Simulation summary

With DD-PBE0 on HSE06 geometries, we obtain for the W-Li pair (W_In–Li_Zn) in indium gallium zinc oxide (space group P2/m) (Ga and Zn ordered in rows, charge 0, spin 1, on the In site with 6 O at a mean 2.19 Å, about C1 symmetry, nucleus: W with 6 O at 1.98 to 2.13 Å, part of the defect and with the most spin) (remark: sensitive to the k-mesh) a spin density integrated over the atom's Voronoi cell of 1.532 electrons.
With HSE06 (partly with r2SCAN force constants) + T-matrix and Boltzmann transport, we obtain for Au at the In position in bixbyite diindium trioxide (space group Ia-3) (In position of site symmetry S6, charge state 0, defect density 1E20/cm³) (remark: the same calculation in r2SCAN missed its lab check) a mean phonon relaxation rate due to defect scattering at 0.5 THz of 0.033 ns⁻¹, a mean phonon relaxation rate due to defect scattering at 1 THz of 0.48 ns⁻¹, a mean phonon relaxation rate due to defect scattering at 1.5 THz of 2.5 ns⁻¹, a mean phonon relaxation rate due to defect scattering at 2 THz of 9.5 ns⁻¹, a mean phonon relaxation rate due to defect scattering at 3 THz of 38 ns⁻¹ and a mean phonon relaxation rate due to defect scattering at 4 THz of 54 ns⁻¹.
Calculations on SiGe (F-43m) with Zn replacing 3.12% of the Si atoms (7.3×10²⁰ cm⁻³) (non-SOC calculation, ordered alloy host at its undoped r2SCAN lattice constants, periodic neutral impurity array) with TASK on r2SCAN geometries (remark: not checked against measurements) yield an E_VBM − EF (pristine host, rigid bands, equal hole concentration) of 0.501 eV and a DOS(EF) of the pristine host under equivalent rigid-band hole doping of 5e+21 per eV per cm³.
With LAK on r2SCAN geometries, we obtain for an In atom (neighbours O at 2.13, 2.13, 2.14, 2.20, 2.21 and 2.31 Å; nearest metal Ga at 3.00 Å; 5.85 Å from the defect) at an O vacancy holding one H (charge 0; as H on metal; the missing O was bonded to 1 In and 2 Ga; nearest metals Ga at 1.8 Å, Ga at 1.9 Å, In at 2.5 Å, In at 3.3 Å and Ga at 3.4 Å) in non-crystalline In-Ga oxide of metal composition In:Ga = 1:2 (remark: a learned potential made the glass; this form is never the stable one in HSE06) a s-like net spin within the atom's PAW radius of 0.002 electrons, an atomic p spin population (PAW sphere) of 0.002 electrons and a nd↑ − nd↓ in the atom's PAW sphere of 0.001 electrons.
With binary-encounter-Bethe (BEB) theory on G0W0 levels//ωB97X-D3(BJ), we obtain for gaseous Nb(NMe2)2 (name: bis(dimethylamido)niobium) (remark: not checked against measurements) a total electron-impact ionization cross section at 8 eV of 1.03 Å², a total electron-impact ionization cross section at 10 eV of 2.62 Å², a total electron-impact ionization cross section at 12 eV of 4.30 Å², a total electron-impact ionization cross section at 15 eV of 6.98 Å², a total electron-impact ionization cross section at 20 eV of 12.2 Å² and a total electron-impact ionization cross section at 30 eV of 19.1 Å².
Calculations on an N atom (bonded to O and Si of the surface; accepting an H bond from O) of adsorbed atomic N on amorphous SiO2 with 4.1 OH per nm² (coverage 0.69 per nm²) with r2SCAN on r2SCAN+rVV10 geometries (remark: one small patch, and a learned potential made the glass; the surface is metastable, as it has a lower form; a bond of the surface opens; less sure, as electrons probably drifted into a level that the hole pulls down) yield a Bader atomic charge q(N) in the core-hole final state, hole charge counted of -0.62 e, a local spin magnetic moment on N in the core-hole state of 0.24 μB and a core-hole-induced increase in the adsorbate's Bader electron count (overestimates CT) of 0.97.
With HSE06 on r2SCAN+rVV10 geometries, we obtain for perovskite BaTiO3 with 1 Ca for Ba and 1 Hf for Ti in 8 formula units (one quasi-random cell, stress-free) (remark: not checked against measurements) an excess energy over a mechanical mixture of 0.875 perovskite BaTiO3 and 0.125 perovskite CaHfO3 of 40.4 meV per formula unit.
With r2SCAN+rVV10 on r2SCAN geometries, we obtain for densified a-SiO2 with one extra Ir atom (EF halfway between the valence and conduction band edges) (remark: not checked against measurements; the glass is a bond-switching model) a lowest-energy charge state of 0.00 e.
With r2SCAN+rVV10 with HSE06 band edges, we obtain for F at the Te position in Bi3SbTe6 (space group R-3m) (ordered alloy, substitution at a 3a site surrounded by 6 bismuth atoms on average 3.26 Å away, grown to best favour this substitution, with fluorine and tellurium chemical potentials of -3.45 and -0.22 eV referenced to the pure elements) (remark: not checked against measurements) a formation energy (charge +1, Fermi level at VBM) of 0.93 eV, a formation energy (charge 0, Fermi level at VBM) of 1.57 eV, a formation energy (charge -1, Fermi level at VBM) of 2.02 eV and a defect formation energy E^f for a mid-gap Fermi level of 1.27 eV.
Calculations on the band of the skeletal bend at CH bonded to two C and Ru (mixed with the antisymmetric Ru-C stretch of CH bonded to two C and Ru; the higher in wavenumber of 2 such; one mode per cell) at the reacting site after the step Ru(chd)(CO)3 → Ru(chd)(CO)2* + CO (chd = 1,3-cyclohexadiene) on β-Si3N4(0001) with NH2 and NH coverages of 6.0 and 6.0 nm⁻² (supercell cross-section 1.5 nm²) with rev-vdW-DF2 (remark: not checked against measurements; the product may have lower forms) yield an infrared intensity I⊥ (per cell, field perpendicular to the surface plane) of 0.6 km/mol.
With PBE0-D3(BJ)//ωB97X-D3(BJ), we obtain for gaseous W(GeH3O)(OH)Cl2 (remark: strong spin-orbit coupling is left out) a ΔEST (singlet minus triplet) of 27.4 kJ/mol.
Calculations on the etch step (*Si)2(*SiCl)SiCl + Br(g) → Si-Br-Si, with the radical bridging the two atoms whose bond has parted (Br• breaking the Si-Si dimer bond) on mono-Cl-terminated Si(100)-(2×1) (one Cl bonded to each dimer atom) (1.18 nm^2 surface supercell) with r2SCAN+rVV10 (remark: this method missed its lab check on barriers; a barrierless path may exist; its electronic state is in doubt; other bonds change too; semilocal DFT tends to lower or remove radicals' barriers; the path was followed in a higher electronic state; the saddle covers only part of the step) yield an Eb,rev of 0.87 eV.
Calculations on a Ga atom (bonded to 4 O at 1.82 to 1.91 Å) in non-crystalline Ga-Zn oxide of metal composition Ga:Zn = 2:1 (sample 5, generated by quenching, no defect introduced) with r2SCAN with semicore states (remark: such values missed their lab check; a learned potential made the glass) yield a ⁷¹Ga quadrupolar coupling constant C_Q of 23.8 MHz.
Calculations on a neutral Te atom on Si's site in clean Si(001)-2x1, Sb top layer (periodic surface cell, 2.36 nm²) with HSE06-D3(BJ)//r2SCAN+rVV10 (remark: r2SCAN+rVV10 missed its lab check; its electronic state is in doubt) yield an E_seg, 9th → 2nd layer (negative if favorable) of -0.81 eV, a segregation energy from layer 9 to layer 3 (between dimer rows), negative if favorable of 0.00 eV, an E_seg(9→4), site below a dimer row, negative = favourable of 0.16 eV and a segregation energy from the ninth to the sixth atomic layer, negative if favourable of -0.04 eV.
Calculations on a recoiling Ga atom in GaSb (space group F-43m) (bonded to 4 Sb, 144-atom cell at 0 K, kicked along [-1 -0.72 0.65], 11° from pointing at a bonded neighbour, on a line that passes 0.5 Å from the Sb atom 2.6 Å ahead) with r2SCAN molecular dynamics (remark: not checked against measurements; the pseudopotentials are a few % off in the closest collision; from the kinematics of one head-on collision with a free atom) yield a minimum hydrogen ion kinetic energy to reach the recoil threshold for any stable defect of 267 eV, a minimum helium ion kinetic energy to reach the recoil threshold for any stable defect of 73.0 eV, a minimum boron ion kinetic energy to reach the recoil threshold for any stable defect of 32.3 eV, a minimum fluorine ion kinetic energy to reach the recoil threshold for any stable defect of 22.3 eV, a minimum argon ion kinetic energy to reach the recoil threshold for any stable defect of 16.2 eV and a minimum arsenic ion kinetic energy to reach the recoil threshold for any stable defect of 15.0 eV.
Calculations on the aqueous cleavage of the Al-N bond of Al(OH)2(H2O)-NHAl(OH)2(H2O) (a cluster model of AlN) by HCl (3 further explicit waters, etchant at 1 mol/L, its parts already together, direct path with no adduct) with ωB97M-V/C-PCM//B3LYP-D4 (remark: this method missed its lab check; includes the metal's uptake of water; the metal may hold too few waters; forms with a further bridge, which can be much lower, were left out) yield a relative Gibbs energy of the pre-reactive complex (25 °C, separated reactants as zero) of -61.1 kJ/mol, a free-energy barrier from the separated reactants for Al–Cl bond formation and Al–N bond cleavage at 25 °C of -6.6 kJ/mol and a ΔG(separated reactants → product complex) at 25 °C of -90.0 kJ/mol.
Calculations on V_Ga near the interface of SiO2 on the polar faces of GaN (3.9-Å depth in GaN relative to interface 2, (000-1) (N-polar) GaN face adjoining SiO2, bonded to 4 N atoms) with HSE (remark: one site in one model; a metastable level; the defect moves or rebonds away from this site; not converged with the cell's size; this method missed its lab check) yield an E(+2/+1) − EV, with EV of GaN of 1.47 eV, a trap depth below the GaN conduction band edge, +2/+1 transition of 1.74 eV, a (+2/+1) charge transition level above the a-SiO2 VBM of 2.54 eV and a depth of the (+2/+1) defect level below the conduction band edge of amorphous SiO2 of 4.93 eV.
Calculations on a free-standing [2-1-10] nanowire (d = 0.56 nm) of Al3Cu2 (space group P-3m1) (wire stoichiometry Al4Cu3, 7 atoms in the 1D unit cell) with r²SCAN yield a broken-bond fraction of the ideal bulk-truncated structure (bulk bonds ≤ 3 Å) of 39 % and a fraction of undercoordinated atoms in the ideal bulk-cut structure of 100 %.
With DD-r2SCAN, we obtain for Ni at the Ti position in anatase titanium(IV) oxide (space group I4_1/amd) (M_tot = 0 μ_B at q = 0, M_tot = 1 μ_B at q = -1) (remark: the same atoms are lower as another defect) a trap level Et − Ev (0/-) of 1.24 eV and a trap depth Ec − Et (0/-) of 2.74 eV.
With HSE06 on r2SCAN+rVV10 geometries, we obtain for the 180° domain wall on (010) in polar orthorhombic (Pca21) Hf0.5Zr0.5O2 (with the tetragonal pattern kept and the polar layers shifted by half a cell, cations ordered in planes that alternate along c, at +2% biaxial strain across the polar axis) (remark: not checked against measurements; no true barrier, as the top lies below an end in this method) a coherent domain-wall motion barrier per step, with O kept in its cation tetrahedron of -15.5 mJ/m².
Calculations on Bi-doped Σ5 (001) twist grain boundary in fcc Cu (solute swapped for a Cu atom 1.1 Å from the plane of the boundary, one per 0.64 nm² of boundary area) with r²SCAN (remark: this method missed its lab check) yield a ΔE_seg (bulk Cu substitutional reference, negative = exothermic segregation) of -0.93 eV.
Calculations on Fe at the Si position in β-carborundum (3C polytype, charge -1, spin 5/2, about Td symmetry, nucleus: C with 4 Si at 1.87 to 1.89 Å, 4.77 Å from the atom with the most spin, mean of 12 alike) with HSE yield a ¹³C hyperfine tensor eigenvalue with the smallest absolute value of 1.61 MHz, a middle principal component of the carbon-13 HFC tensor (ordered by magnitude) of 1.64 MHz, an A(¹³C) principal value (largest in magnitude) of 2.88 MHz and a core polarisation term of the ¹³C isotropic HFCC of -0.26 MHz.
With r²SCAN, we obtain for an O atom (neighbours In at 2.09 Å (which has 4 O), In at 2.11 Å (6 O), In at 2.29 Å (5 O), In at 2.49 Å (7 O); 2.86 Å from the defect) at an O vacancy holding two H (charge 0; as two H on metals; the missing O was bonded to 2 In and 2 Ga; nearest metals In at 1.9 Å, Ga at 2.1 Å, In at 2.1 Å, Ga at 2.9 Å and Ga at 3.4 Å) in non-crystalline In-Ga oxide of metal composition In:Ga = 2:1 (remark: such values missed their lab check; a learned potential made the glass; includes a lasting rearrangement of the glass) a ¹⁷O quadrupolar coupling constant C_Q of 2.07 MHz and an electric field gradient asymmetry parameter of 0.11.
With r2SCAN on HSE06 geometries, we obtain for the Si-Si pair (Si_Zr–Si_Zr) in monoclinic zirconium(IV) oxide (space group P2_1/c) (charge -1, spin 1/2, about C1 symmetry, nucleus: Zr with 7 O at 2.08 to 2.46 Å, with the most spin) (remark: hardly checked against measurements for such a metal; this charge is never the stable one; the orbital term is left out, and may be large; the isotropic part lacks core polarization; in a test radical the isotropic part was over 25% off the all-electron value) a ⁹¹Zr anisotropic hyperfine coupling constant b (A∥ = a + 2b) of -8.66 MHz.
With HSE06 on r2SCAN geometries, we obtain for an O atom (bonded to 3 Ga; 3.78 Å from the defect) at interstitial H (charge +1; as a hydroxyl; nearest metals Ga at 2.3 Å, Ga at 2.6 Å, Ga at 2.7 Å, Ga at 2.7 Å and Ga at 2.9 Å) in Ga2O3 in the amorphous phase (remark: such values missed their lab check; a learned potential made the glass) a ¹⁷O quadrupolar coupling constant C_Q of 3.54 MHz.
Calculations on gaseous MnCp(CO)(PF3) (name: carbonyl(cyclopentadienyl)(trifluorophosphine)manganese) with ωB97M-V//ωB97X-D3(BJ) (remark: not checked against measurements; a ground state's spin is unsure) yield an ionization energy without geometry relaxation of 7.04 eV, an AIE of 6.60 eV, a VEA of 1.03 eV and an EA_adiab of 1.47 eV.
With HSE, we obtain for the N_2O≡Si• dangling bond with added Cl, near the Si2N2O/Si(001) interface (in the amorphous Si2N2O, 3.4 Å away from interface 2) (remark: one site in one model; shallow levels aren't counted; a lower structure may be missing) a Fermi-level-independent charge state within the band gap of Si of 0.00 e.
Calculations on the gas-phase dissociation SiF4(NHMe2) → SiF3(NHMe2) + F with CCSD(T)//ωB97X-D3(BJ) (remark: not checked against measurements) yield a 0 K bond dissociation energy of 6.90 eV.
Calculations on the gas-phase protolysis Ni(CH2CHCH2)Cp + CH3CH(CH3)OH → Ni(CH3CH(CH3)O)Cp + CH3CHCH2 with transition-state theory with Eckart tunneling on r2SCAN-D4//ωB97X-D3(BJ) (remark: the same calculation in ωB97M-V missed its lab check on rates; needs a change of spin, so may be far slower; another path, which needs no crossing of spins, may set the rate) yield a common logarithm of the limiting high-pressure second-order rate constant in cm³/(molecule·s) at 100 °C via the triplet pathway of -24.3, a common logarithm of the limiting high-pressure second-order rate constant in cm³/(molecule·s) at 200 °C via the triplet pathway of -22.3, a common logarithm of the limiting high-pressure second-order rate constant in cm³/(molecule·s) at 300 °C via the triplet pathway of -21.0 and a common logarithm of the limiting high-pressure second-order rate constant in cm³/(molecule·s) at 400 °C via the triplet pathway of -20.0.
Calculations on ordered In-for-Ge substitution (1 per 16 Ge sites) in germanium (space group Fd-3m) (Ge15In (F-43m), uncharged cell, pure shear stress on (111) along [11-2], other stresses zero) with r²SCAN (remark: on a k-mesh that may miss the band edges) yield a calculated energy gap between the highest occupied and lowest unoccupied states at 0% shear strain (vanishing if the guest species supplies carriers) of 0.00 eV, a calculated energy gap between the highest occupied and lowest unoccupied states at 1.4% shear strain (vanishing if the guest species supplies carriers) of 0.00 eV, a calculated energy gap between the highest occupied and lowest unoccupied states at 3.5% shear strain (vanishing if the guest species supplies carriers) of 0.00 eV, a calculated energy gap between the highest occupied and lowest unoccupied states at 7% shear strain (vanishing if the guest species supplies carriers) of 0.00 eV, a calculated energy gap between the highest occupied and lowest unoccupied states at 10.5% shear strain (vanishing if the guest species supplies carriers) of 0.00 eV and a calculated energy gap between the highest occupied and lowest unoccupied states at 14% shear strain (vanishing if the guest species supplies carriers) of 0.00 eV.
With rev-vdW-DF2 on r2SCAN+rVV10 geometries, we obtain for single V atom on free-standing graphene with a six-atom vacancy (one ring removed) whose 6 edge atoms are each terminated by one F (remark: the same calculation in r2SCAN+rVV10 missed its lab check) a ΔETS for atom permeation, referenced to the gas-phase atom of -1.28 eV and a relative energy of the pass-through transition state (zero: adatom on pristine sheet) of -0.02 eV.
With DD-r2SCAN, we obtain for the Mg-Li pair (Mg_Ga–Li_Ga) in wurtzite gallium mononitride (space group P6_3mc) (M_tot = 1 μ_B at q = -2, M_tot = 0 μ_B at q = -3) (remark: the pair isn't bound at some charges; such barriers missed their lab check, and real ones can be far lower) an Eb,n (classical, CC diagram, q = -2 before capture) of 0.11 eV, a Marcus electron-capture barrier, q = -2 of 0.14 eV and a Marcus activation energy for hole capture by the defect in charge state -3 of 0.74 eV.